Calculations on ordered LuScGa0.25Al1.75O6 in P-1 with HSE06 (remark: without LO-TO splitting) yield a highest optical phonon frequency at Γ of 728 cm-1.